| Formula | Space group | Case | Method | Remark | Result |
|---|---|---|---|---|---|
| diamond-cubic Ge | Fd-3m | Mn on Ge's site, at the measured lattice, charge -1, spin 2, about Cs symmetry, nucleus: Ge with 4 Ge at 2.42 to 2.46 Å, 4.06 Å from the atom with the most spin, mean of 2 alike | DD-PBE0 on HSE06 geometries | the isotropic part lacks core polarization | isotropic ⁷³Ge hyperfine constant -3.38 MHz; b(⁷³Ge) (hyperfine tensor with A∥ = a + 2b) -0.25 MHz |
| α-quartz SiO2 | P3221, no. 154 | S-vacancy pair (S(O)–V(Si)), charge -1, spin 1/2, about C1 symmetry, nucleus: O with 2 Si at 1.60 to 1.83 Å, 2.77 Å from the atom with the most spin | DD-PBE0 on HSE06 geometries | this charge is never the stable one | ¹⁷O isotropic hyperfine coupling constant -4.05 MHz; ¹⁷O anisotropic hfi parameter (A∥ − a)/2 -1.89 MHz; ¹⁷O quadrupole coupling constant -6.61 MHz; ∫(ρ↑ − ρ↓) dV over the atom's Voronoi cell 0.013 electrons |